Calculated properties

We ran HSE06-D3(BJ)//r2SCAN+rVV10 on the etch reaction CdF2(s) + 2 Hacac(g) → Cd(acac)2(g) + 2 HF(g) of bulk solid CdF2 (space group Fm-3m) (remark: only r2SCAN+rVV10 has a lab check's verdict) and found that its energy of the overall reaction per atom removed is 2.11 eV.
When the reaction Ga* + 3 F* + 3 Hacac(g) → Ga vacancy + Ga(acac)3(g) + 3 HF(g) at a top Ga atom (originally bonded to 6 F) on GaF3 (01-12) facet at its site of sixfold coordination (2.01 nm² slab cell) is calculated with rev-vdW-DF2//r2SCAN+rVV10 (remark: r2SCAN+rVV10 missed its lab check on which materials etch), the energy of the overall reaction per atom removed is 2.72 eV.